Computed values

HfCu2 [P6/mmm], (11-20) face, 6.3 Å thick film by vdW-DF3-opt2 => work function 4.53 eV
Y2Ni3Cu [P63/mmc], (10-10) surface, 8.8 Å film by DFT-PBEsol => work function 3.17 eV
Ta7Mo [R-3m], (11-20) face, 11.5 Å thick film by DFT-PBEsol => work function 4.81 eV
CuI2Br [P21/m], (110) surface, 11.2 Å film by DFT-HSE06 (remark: doubtful: the run may have ended in a false, metastable or unconverged electronic or spin state) => work function 6.71 eV
Sc2PTe2, point defect Cl_Te in a sheet, 4.17% Cl doping by SG4 (remark: doubtful) => work function 5.05 eV
Ca2CuO3 [Immm], (100) face, 4.8 Å thick film by DFT-r2SCAN => work function 3.56 eV
BaNiCu2 [R-3m], (11-20) face, 8.3 Å thick film by r2SCAN+rVV10 => work function 2.96 eV
V4AlC2P [P-6m2], (11-20) surface, 5.9 Å film by DFT-r2SCAN => work function 4.16 eV
CaVGe3 [P6_3/mmc], (10-10) face, 21.3 Å thick film by DFT-HSE06 => work function 4.05 eV
VPd, (001) surface slab, slab thickness of about 12 Å by DFT-PBEsol => work function 4.94 eV
Sc2GeS [R-3m], (10-10) face, 4.3 Å thick film by DFT-PBEsol => work function 3.55 eV
SrGaN [P4/nmm], (110) face, 10.7 Å thick film by DFT-PBEsol => work function 2.99 eV
HfZr4Ag [P4/mmm], (110) face, 6.6 Å thick film by DFT-r2SCAN => work function 3.79 eV
Zr2In [P6_3/mmc], (11-20) face, 10.0 Å thick film by DFT-HSE06 => work function 4.16 eV
PtCu3 [I4/mmm], (100) surface, 5.6 Å film by r2SCAN+SOC => work function 4.91 eV
Y3C [R-3m], (11-20) face, 7.1 Å thick film by r2SCAN+SOC => work function 2.83 eV
Ni6Zn2N [Fm-3m], (111) face, 8.3 Å thick film by DFT-PBEsol => work function 5.40 eV
beta-PtO2, (110) face, 15.9 Å thick film by BLYP => work function 6.43 eV
Pd3Cu7 [C2/m], (100) face, 19.3 Å thick film by DFT-PBEsol => work function 4.54 eV
W4B3 [C2/m], (010) face, 7.7 Å thick film by DFT-PBEsol => work function 4.74 eV
Co2Ni3Cu [P-3m1], (0001) face, 6.1 Å thick film by DFT-PBEsol => work function 5.01 eV
Ti4PdS8 [I-4m2], (110) surface, 9.9 Å film by DFT-r2SCAN (remark: doubtful) => work function 5.49 eV
Mg7Pd2Ag [P3m1], (11-20) face, 9.2 Å thick film by DFT-HSE06 => work function 3.53 eV
Mg4YCu2 [R-3m], (10-11) face, 4.1 Å thick film by DFT-r2SCAN => work function 3.48 eV